Computed values

When NaLiTa<sub>2</sub>O<sub>6</sub> (space group Cmmm) is calculated with MACE-MPA-0 (machine-learned potential) (remark: doubtful: the cell and its end members may not have kept one structure), the NaTaO<sub>3</sub>–LiTaO<sub>3</sub> mixing energy (P4/mbm endmembers as reference) is 4.581 meV atom⁻¹.